Calculated properties

crystal, space group, case, method, result
Ni4Mg3In5, P-43m, on the lattice of Pt4Mg3In5, OFR2, "near-Fermi-level density of states (DOS, window half-width ≈ 0.4 eV) 0.581 states/eV per atom"
PbSi2Ge3, P3m1, -, HSE06 hybrid DFT, "near-Fermi-level density of states (DOS, window half-width ≈ 0.4 eV) 0.129 states/eV per atom; shear modulus (VRH average) 40.03 GPa; polycrystalline Young's modulus (Hill) 99.75 GPa; c11 120.2 GPa; c12 41.91 GPa; c13 29.66 GPa"
La2SbTe, C2/m, -, DFT-LDA, "near-Fermi-level density of states (DOS, window half-width ≈ 0.4 eV) 0.524 states/eV per atom"
PdCd2, I4/mcm, -, DFT (PBEsol), "near-Fermi-level density of states (DOS, window half-width ≈ 0.4 eV) 0.301 states/eV per atom; shear modulus (VRH average) 18.77 GPa; polycrystalline Young's modulus (Hill) 51.57 GPa; c11 84.48 GPa; c12 79.63 GPa; c13 43.40 GPa"
CaLa2InS, P4/mmm, -, r2SCAN meta-GGA, "near-Fermi-level density of states (DOS, window half-width ≈ 0.4 eV) 0.589 states/eV per atom; highest Γ-point phonon frequency of the simulation cell 393.7 cm⁻¹"
Hf6N2O, P-31m, -, DFT (PBEsol), "near-Fermi-level density of states (DOS, window half-width ≈ 0.4 eV) 0.653 states/eV per atom"
Mg2BC2, I4/mmm, -, rev-vdW-DF2, "near-Fermi-level density of states (DOS, window half-width ≈ 0.4 eV) 0.197 states/eV per atom; shear modulus (VRH average) 46.66 GPa; polycrystalline Young's modulus (Hill) 122.3 GPa; highest Γ-point phonon frequency of the simulation cell 1454 cm⁻¹; Hill-averaged Poisson ratio 0.310; longitudinal sound speed in the polycrystalline material 8.390 km s⁻¹"
Au3Zn2, C2/m, -, LDA (VWN), "near-Fermi-level density of states (DOS, window half-width ≈ 0.4 eV) 0.247 states/eV per atom"